First-principles data

NaSr2Ta3O10 (P4/mmm) by DFT (PBE) → theoretical E_g 2.19 eV
Al4PAs3 (P-43m), +1% uniaxial strain along [001] by r2SCAN meta-GGA → theoretical E_g 1.67 eV
ordered Hf0.5Zr0.5O2 (I41/a, no. 88) by SCAN → theoretical E_g 4.81 eV
ZrCoLa2O6 (Fm-3m, no. 225) by HSE06 hybrid DFT (remark: not the ground state) → theoretical E_g 0.00 eV
PdAg2O2 (Immm, no. 71), sheared by +2.25% between the [010] and [001] axes by DFT (PBE) → theoretical E_g 0.00 eV
CdSrF4 (P4/mmm, no. 123), constrained to the SrPbF4 lattice by HSE06@PBE → theoretical E_g 5.65 eV
SnTiPb2O6 (P4/mmm, no. 123), constrained to the Ba2TiSnO6 lattice by DFT (PBEsol) → theoretical E_g 1.63 eV
Cd4SSe3 (Cm) by PBE0@PBE → theoretical E_g 2.22 eV
ZnAl6SnN8 (Pm) by PBEsol+D3(BJ) → theoretical E_g 2.20 eV
AlGa2BP4 (P3m1, no. 156) by HSE06@PBE → theoretical E_g 1.47 eV
Cu2Ir (P-3m1, no. 164) by DFT (PBE) → theoretical E_g 0.00 eV
CaCNSb (R3m, no. 160), at a pressure of 0.5 GPa by r2SCAN meta-GGA → theoretical E_g 0.38 eV
Zn4S2TeSe (P-4m2) by HSE06@PBE → theoretical E_g 1.95 eV
Mg7SeTe6 (R-3m, no. 166), +2.4% (0001) biaxial strain by PBEsol+D3(BJ) → theoretical E_g 0.32 eV
BaSrTi2O6 (P4/mmm), -1.5% biaxial strain in the (001) plane by DFT-LDA → theoretical E_g 1.73 eV; vs experiment: Ba0.5Sr0.5TiO3 (alloy, Pm-3m): optical gap = 3.2 eV (film, spin-coated at 8000 rpm on Si(100), annealed 850 C, reflectance Tauc plot)
LiHNb2O6 (R3), at 1.5 GPa by TPSS → theoretical E_g 3.02 eV
HfCl3 (P63/mcm, no. 193), at a pressure of 0.5 GPa by PBE+D3(BJ) → theoretical E_g 0.00 eV
AgCo3 (Pm-3m), on the lattice of RhCo3 by DFT (PBE) → theoretical E_g 0.00 eV
LaNaCs2Cl6 (P4/mmm, no. 123) by HSE06@PBE → theoretical E_g 5.33 eV
HgPbS2 (P-4m2, no. 115) by GW (G0W0@PBE) → theoretical E_g 1.12 eV
ZnSiN2 (R3m), -2.25% uniaxial strain along [11-20], other dimensions held by GLLB-SC → theoretical E_g 1.90 eV
WZrC (P3m1, no. 156), -1.5% (11-20) biaxial strain by DFT (PBE) → theoretical E_g 0.00 eV
Sc2SeTe2 (R-3m, no. 166) by SCAN → theoretical E_g 0.28 eV
TiSnBa2O6 (Pmm2, no. 25) by DFT (PBE) → theoretical E_g 1.78 eV
GaKGeO4 (P63, no. 173) by HSE06@PBE → theoretical E_g 5.01 eV
W2NCl8 (P-1, no. 2), -1% (001) biaxial strain by rev-vdW-DF2 → theoretical E_g 0.00 eV
SnSi3C4 (P3m1) by HSE06@PBE → theoretical E_g 1.97 eV
PbCsCl3 (R3m, no. 160) by GW (G0W0@PBE) → theoretical E_g 3.20 eV
tetragonal ZrO2 by AM05 → theoretical E_g 3.97 eV; vs experiment: band gap = 5.8 eV (tetragonal)
In3P2As (C222, no. 21) by MS2 → theoretical E_g 0.49 eV
SnO (Pmn21, no. 31), ε_biax = +1% in the (010) plane, all other strains zero by HSE06@PBE → theoretical E_g 2.03 eV; vs experiment: unstrained SnO (P4/nmm): band gap = 0.7 eV
In2O3 (Pbcn), +0.5% biaxial strain in the (001) plane by PBE0@PBE → theoretical E_g 3.09 eV; vs experiment: unstrained In2O3 (Ia-3): band gap = 2.72 eV (single crystal, indirect, optical absorption)